Computed values

- gas-phase dissociative electron attachment e⁻ + Mg(OH)(acac) → Mg(acac)⁻ + OH, acac: acetylacetonato: B2GP-PLYP-D3(BJ)//ωB97X-D3(BJ) (remark: not checked against measurements) thermochemical threshold energy at 0 K 4.39 eV
- Mo_Al near the a-Al2O3/monolayer MoS2 interface, at a depth of 2.3 Å in amorphous Al2O3 from interface 1, 4-fold coordinated by O: HSE06+D3(BJ) (remark: one site in one model) net spin moment (charge state +3) 0.00 μB, length of the Mo atom's shortest bond, to O (charge state +3) 1.736 Å, intrinsic atomic orbital (IAO) charge of the Mo atom (charge state +3) 1.97 e
- Si-N bond breaking by acid hydrolysis (H3O⁺ in water, Si3N4 cluster model Si(NH2)3-NH2), no added explicit waters, c(etchant) = 1 mol dm⁻³, via an associative pathway: PBE0-D3(BJ)/SMD//B3LYP-D4 (remark: this method missed its lab check; with so few waters the separated reactants lie too high, so the etchant seems too reactive) Gibbs energy of the reactant complex relative to the separated reactants (25 °C) -105.2 kJ/mol, Gibbs energy of the first transition state relative to the separated reactants (Si-O forms and H transfer, 25 °C) -45.9 kJ/mol, Gibbs energy of the intermediate relative to the separated reactants (adduct, 25 °C) -165.0 kJ/mol, Gibbs energy of the second transition state relative to the separated reactants (Si-N breaks, 25 °C) -126.8 kJ/mol, Gibbs energy of the product complex relative to the separated reactants (25 °C) -156.7 kJ/mol
- Zn-site Ge with added H close to the a-HfO2/a-InGaZn4O7 interface, 1.7 Å from interface 1 on the amorphous InGaZn4O7 side: r²SCAN (remark: one site in one model; not checked against measurements) binding energy (positive if bound) relative to interstitial H 5.8 Å into the amorphous InGaZn4O7 (Fermi level at the VBM of amorphous InGaZn4O7) 0.46 eV, binding energy (positive if bound) relative to interstitial H 5.8 Å into the amorphous InGaZn4O7 (Fermi level at the CBM of amorphous InGaZn4O7) 0.46 eV